Compound; Space group; System; Theory; r²SCAN+U Boltzmann transport lattice thermal conductivity κ_lat along [001] at 300 K [W/(m K)]
NiO2; Fd-3m; temperature: 300; r2SCAN+U; 96.03
CaV2O6; C2/m; temperature: 300; r2SCAN+U; 3.27